DFT results

1. baddeleyite (ZrO2), nearest-neighbor V(O)–Si(Zr) pair, q = 0, 3-coordinate O site, point group C1: r2SCAN meta-GGA mean separation of the defect's silicon atom from 2 neighbouring oxygen atoms 1.709 Å, total magnetic moment (spin contribution) 0 μB
2. bixbyite Y2O3, nearest-neighbor Si(Y)–Hf(Y) pair, q = -1, point group C1: HSE06 at r2SCAN's lattice mean separation of the defect's silicon atom from 2 neighbouring oxygen atoms 1.712 Å